Calculations on MgCp2 adsorbed on hydroxylated bixbyite In2O3(111), with 3.4 bridging OH per nm² (coverage 0.56 per nm², intact) with ωB97M-V//r2SCAN+rVV10 (remark: not checked against measurements; partly dissociated, with a bond stretched by over 18%; a bond of the surface opens) yield a ΔE_ads (negative means binding) of -1.49 eV. With HSE06-D3//r2SCAN+rVV10, we obtain for Zr(NEtMe)4 adsorbed on GaN(0001), with OH on three in four of the top Ga atoms and H2O on the rest (coverage 0.95 per nm², intact) (remark: not checked against measurements; the slab has an unscreened polarization field; the surface is metastable, as it has a lower form; at best metastable, as a reacted form is lower in r2SCAN+rVV10) a ΔE_ads (negative means binding) of -1.01 eV. Calculations on the CH3/CoSi(100) adsorption system (Co/Si-terminated, 3.4 CH2CHCH2/nm² preadsorbed) (1.17 nm² cell) with optB88-vdW//rev-vdW-DF2 (remark: the same calculation in rev-vdW-DF2 missed its lab check on clean surfaces) yield a binding energy to the surface (negative if bound) of -1.82 eV and a change in adsorption energy relative to the clean surface (positive = weaker binding) of 0.42 eV. Calculations on O3 adsorbed on the (111) face of iridium already covered with 1.9 cyclopentadienyl ligands per square nanometer (1.61 nm² cell) with RPBE//rev-vdW-DF2 (remark: the same calculation in rev-vdW-DF2 missed its lab check on clean surfaces; includes a transfer of charge that depends on the cell, and is probably overstated; an adsorbed state may be short-lived; only a state on top of the layer, and a chemisorbed one may have been missed; it may split as it lands; the layer has a lower arrangement that the search missed) yield a binding energy to the surface (negative if bound) of -0.55 eV. With rev-vdW-DF2//r2SCAN+rVV10, we obtain for W(NtBu)2(NMe2)2 adsorbed on Si0.5Ge0.5(100), with OH on each dimer's Si and H on its Ge, on alternate sides of the row (coverage 0.41 per nm², intact) (remark: not checked against measurements; one random arrangement of the alloy) a ΔE_ads (negative means binding) of -0.85 eV. Calculations on O2 on the bare ruthenium (10-10) surface (coverage 1.09 per nm², intact) with r2SCAN+rVV10 (remark: this method missed its lab check; at best metastable, as a reacted form is lower in r2SCAN+rVV10) yield a ΔE_ads (negative means binding) of -2.13 eV. With ωB97M-V//r2SCAN+rVV10, we obtain for HCOOH on fluorinated cubic bixbyite Y2O3(111) with F_br at 3.1 nm⁻² (coverage 0.52 per nm², intact) (remark: not checked against measurements; at best metastable, as a reacted form is lower in r2SCAN+rVV10) a ΔE_ads (negative means binding) of -1.41 eV. Calculations on SiF4 adsorbed on Si(111), with one Cl on each top Si atom (coverage 0.87 per nm², intact) with HSE06-D3//r2SCAN+rVV10 (remark: not checked against measurements) yield a ΔE_ads (negative means binding) of -0.18 eV. Calculations on WCl5 adsorbed on bare hexagonal La2O3(0001) (coverage 0.83 per nm², intact) with HSE06-D3//r2SCAN+rVV10 (remark: not checked against measurements) yield a ΔE_ads (negative means binding) of -4.24 eV. With rev-vdW-DF2, we obtain for TMGa on the bare RuO2(110) surface (coverage 0.85 per nm², intact) (remark: the same calculation in r2SCAN+rVV10 missed its lab check; at best metastable, as a reacted form is lower in r2SCAN+rVV10) a ΔE_ads (negative means binding) of -1.43 eV. Calculations on atomic I on IrSi(011), Si termination, axis convention b < a < c, precovered by 8.9 Cl per nm² (1.57 nm² cell) with optB88-vdW//rev-vdW-DF2 (remark: the same calculation in rev-vdW-DF2 missed its lab check on clean surfaces) yield a binding energy to the surface (negative if bound) of -1.96 eV and a change in adsorption energy relative to the clean surface (positive = weaker binding) of 0.60 eV. Calculations on RhCl(CO)2(ads) on CO-precovered Rh(211) with a CO areal density of 7.5 × 10^14 cm⁻² (1.07 nm² cell) with optB88-vdW//rev-vdW-DF2 (remark: the same calculation in rev-vdW-DF2 missed its lab check on clean surfaces) yield a binding energy to the surface (negative if bound) of -3.31 eV.